First-principles data

PET-OMAD-S (machine-learned potential) run on Zn₂Hg₂Sb₂BrCl (space group No. 156) finished: E_form = -0.21 eV per atom
LAK run on Ca2TiSnO6 (space group Fm-3m) finished: E_form = -2.92 eV per atom
PET-OMat-S (machine-learned potential) run on NiCoRuSi₆ (space group No. 156) finished: E_form = -0.37 eV per atom
PBE+U run on SrCoC2O6 (space group C2/m) finished: E_form = -2.13 eV per atom
r2SCAN run on Pt₈GeSi₇ (space group No. 6) finished: E_form = -0.66 eV per atom
PBE run on AlGaAg₂S₄ (space group No. 40) finished: E_form = -0.55 eV per atom
PBEsol run on FeNbP (space group No. 216) finished: E_form = -0.80 eV per atom
PBE+D3(BJ) run on VMoS₂Se₂ (space group No. 187) finished: E_form = -0.83 eV per atom